Computed values

compound & space group & system & theory & remark & result \\
\hline
bare (110)-oriented tungsten surface & - & F atom (bonded to C; one of 5 alike) of intact adsorbed hexafluoroacetylacetone (enol), θ = 0.88 nm⁻² & PBEsol ΔSCF on r²SCAN+rVV10 geometries & not checked against measurements & core-level F 1s binding-energy shift (relative to F bonded to C in gaseous Hhfac, a weighted mean over 6 such atoms, after adding the adsorbate-free surface's work function) -2.14 eV \\
WSi$_2$ & I4/mmm, #139 & Ca dissolved, chemical potentials bounded by the elemental phases or spontaneous vacancy formation, competing compounds not considered & RPBE on r²SCAN geometries & the same calculation in r2SCAN missed its lab check; may not be converged with the cell's size; this route is in doubt & activation energy for Si-vacancy-mediated diffusion at equilibrium under W-rich conditions, referenced to the most stable site 1.87 eV; Si-rich equilibrium activation enthalpy of diffusion via V_Si, with its most stable site as the zero of energy 3.28 eV \\
amorphous Hf2Si2O5N2 & - & one triplet O2 molecule, at one cell's bottleneck, in a ring of 6 Si, 4 N and 2 O atoms, centred 2.14 Å from the nearest atom of the undisturbed glass, closest contact O to O 2.30 Å, at the transition state & r²SCAN+rVV10 & a learned potential made the glass; the search can miss sites where the gas takes an electron or reacts; for the intact gas, which may also react with the glass & sum of the net Bader charges of the molecule's atoms -0.14 e; molecular spin population as a fraction of that of the isolated molecule 0.93; bond length r of the molecule 1.228 angstrom; Δr$_{max}$ of the host atoms 0.28 angstrom; host strain energy 0.47 eV \\
amorphous In-Ga oxide (In:Ga = 1:1) & - & O atom (neighbours Ga at 1.84 Å (which has 4 O), Ga at 1.88 Å (3 O), In at 2.17 Å (6 O); 2.49 Å from the defect) at an O vacancy (charge 0; the missing O was bonded to 1 In and 2 Ga; nearest metals Ga at 1.5 Å, In at 1.6 Å, Ga at 2.6 Å, Ga at 3.3 Å and In at 3.4 Å) & HSE06 on r²SCAN geometries & such values missed their lab check; a learned potential made the glass & ¹⁷O quadrupole coupling C_Q (eQV_zz/h) 6.27 MHz; η (EFG) 0.14 \\
SiF$_2$I$_2$(ads) → SiF$_2$I(ads) + I(ads) on Si-terminated Mo$_5$Si$_3$(110) & - & - & harmonic transition-state theory on optB88-vdW//rev-vdW-DF2 & the same calculation in rev-vdW-DF2 missed its lab check on barriers & 200 °C forward rate constant, log10(k/s⁻¹) 11.2; 300 °C forward rate constant, log10(k/s⁻¹) 11.4; 400 °C forward rate constant, log10(k/s⁻¹) 11.6; log10 k$_b$ (s⁻¹ per site, unit coverages) at 300 °C -4.6; log₁₀ of the surface reaction probability per collision from the gas phase at 300 °C -0.6 \\
polar orthorhombic (Pca21) Hf0.5Zr0.5O2 with Al on 6.25% of the cation sites and P on 6.25% of the cation sites & - & stress-free, one quasi-random Hf14Zr14Al2P2O64 cell, single domain, axis 1 the long one and 3 along the polarization as counted from fluorite & r2SCAN & not checked against measurements; uncertain, as one strain is very soft; functionals disagree widely & d33 -0.4 pm/V \\
bilayer of α-In2Se3-type Al2Se3 (fourfold side down) on α-In2Se3-type Al2Se3 (fourfold side up) in AcBbA BaAcB stacking & - & stacking order: bottom → top, anions: uppercase & optB86b-vdW & not checked against measurements & interlayer shear mode frequency in the rigid-layer approximation 12.5 cm-1; rigid-layer breathing mode frequency 26.3 cm-1 \\
low-k organosilicate glass (SiCOH) with a 1:3 CH3:Si ratio (Si$_{30}$C$_{10}$O$_{55}$H$_{30}$ supercell) & - & reaction Si-O + H2S → Si-SH + H-O of one molecule with one Si-O bond, at one 1.63 Å bond picked for a low product, with the attacked Si bonded to 3 O and 1 C, and the leaving O to 2 Si at an angle of 151° to the bond, in the product & r²SCAN+rVV10 & the glass is a bond-switching model & QTAIM charge of the attacked Si center 3.02 e; Bader charge on the leaving O atom -1.47 e; q$_{Bader}$(S of the molecule) -0.68 e; Bader charge of the transferred hydrogen 0.63 e \\
Ca single atom on defective free-standing 1H-WS$_2$ monolayer with a seven-atom vacancy (1 W + its 6 S neighbours) & - & - & HSE06+rVV10 on r²SCAN+rVV10 geometries & not checked against measurements; the empty opening is metastable; leaving the opening costs more & out-of-plane migration barrier through the layer from the landing site 0.51 eV \\
rhombohedral perovskite LaAlO$_3$ & - & magnesium-vacancy pair (Mg$_{Al}$–V$_{O}$), charge-state-specific ground-state geometry & DD-r²SCAN & not checked against measurements & (0/1+) thermodynamic transition level above the valence band edge 4.10 eV \\
(0001) LaF$_3$ surface & - & ligand transfer F* + Al(CH3)2(OCH3) → OCH3* + AlF(CH3)2, which hands OCH3 to a top La atom (originally bonded to 9 F), 1.33 nm^2 surface supercell & transition-state theory on RPBE//r²SCAN+rVV10 & r2SCAN+rVV10 missed its lab check on barriers; a higher saddle may lie on the way; a lower path may exist; other bonds change too & lg(k/s⁻¹) at 150 °C, reactant already adsorbed -0.5; lg(k/s⁻¹) at 250 °C, reactant already adsorbed 1.9; lg(k/s⁻¹) at 350 °C, reactant already adsorbed 3.6 \\
reaction Ru(C6H6)(chd)* → Ru(chd)* + C6H6* on Al-terminated RuAl(100) precovered with 1.2 chd per nm² & - & 1.61 nm² cell, chd: 1,3-cyclohexadiene & rev-vdW-DF2 & DFT didn't follow the whole path & d$_{TS}$(Ru-C), breaking bond 3.31 angstrom; TS imaginary mode frequency with a frozen slab (absolute value) 31 cm-1; q$_{ads}$(TS), net Bader charge -1.76 e; ΔZPE‡ (forward) -0.08 eV \\